Simulation summary

Mo(C6H6)2 adsorbed on the clean Mo(110) surface (coverage 0.89 per nm², intact) was studied in rev-vdW-DF2 (remark: partly dissociated, with a bond stretched by over 18%; at best metastable, as a reacted form is lower in r2SCAN+rVV10), where its nearest adsorbate Mo–surface Mo bond distance equals 2.69 angstrom.
the Mo2N(001) slab (β phase, Mo/N termination) with Mo(NH3)(CO)5 adsorbed was studied in rev-vdW-DF2, where its nearest-neighbour distance from adsorbate Mo to surface Mo equals 2.88 angstrom, its shortest C-Mo distance (adsorbate C, surface Mo) equals 2.12 angstrom, its shortest O-Mo distance (adsorbate O, surface Mo) equals 2.14 angstrom, its max. Mo-C bond length (adsorbate) equals 2.31 angstrom, its max. C-O bond length (adsorbate) equals 1.36 angstrom and its Mo–N bond length in the adsorbate equals 2.37 angstrom.